## clean Si(001)-2×1 with +3.0% in-plane biaxial strain, neutral Bi atom on Si's site, 2.51 nm² cell
r2SCAN+rVV10 results
remark: a bare dimer is flat rather than buckled in some state; includes a rearrangement of the surface; on this stretched face a flat dimer may be lower; the reference has a trapped carrier, so it depends on that one's depth
mean length of the Bi atom's bonds to the host (in the fourth atomic layer (under a dimer row)): 2.87 Å